Calculated properties

PBEsol on HSE06 geometries run on alpha-aluminium oxide, zinc-zinc pair (Zn_Al–Zn_Al), charge -1, spin 1/2, about C1 symmetry, nucleus: Zn with 6 O at 1.92 to 2.16 Å, part of the defect, 2.08 Å from the atom with the most spin (remark: HSE06, which gave the structure, may spread the hole too far; the isotropic part lacks core polarization) finished: isotropic ⁶⁷Zn hyperfine coupling a = -18.4 MHz, axial ⁶⁷Zn hyperfine coupling b (A∥ = a + 2b) = 10.7 MHz
PBEsol on HSE06 geometries run on gallium(III) nitride (GaN), calcium-zinc pair (Ca_Ga–Zn_Ga), charge -1, spin 1/2, about Cs symmetry, nucleus: Zn with 4 N at 2.00 to 2.03 Å, part of the defect, 2.03 Å from the atom with the most spin (remark: the isotropic part lacks core polarization) finished: isotropic ⁶⁷Zn hyperfine coupling a = -18.2 MHz, axial ⁶⁷Zn hyperfine coupling b (A∥ = a + 2b) = 3.51 MHz
DD-PBE0 on HSE06 geometries run on zinc(II) oxide (ZnO), palladium-on-zinc substitution (Pd_Zn), charge 0, spin 1, about Cs symmetry, nucleus: Zn with 4 O at 1.96 to 1.99 Å, 3.12 Å from the atom with the most spin, mean of 2 alike (remark: the isotropic part lacks core polarization) finished: isotropic ⁶⁷Zn hyperfine coupling a = -1.84 MHz, axial ⁶⁷Zn hyperfine coupling b (A∥ = a + 2b) = -0.19 MHz
PBEsol on HSE06 geometries run on rutile stannic oxide (P42/mnm), nitrogen-zinc pair (N_O–Zn_Sn), charge +2, spin 1/2, about C1 symmetry, nucleus: Zn with 3 O at 1.86 to 1.91 Å and 1 N at 2.17 Å, part of the defect, 2.17 Å from the atom with the most spin (remark: the isotropic part lacks core polarization) finished: isotropic ⁶⁷Zn hyperfine coupling a = 6.20 MHz, axial ⁶⁷Zn hyperfine coupling b (A∥ = a + 2b) = 5.61 MHz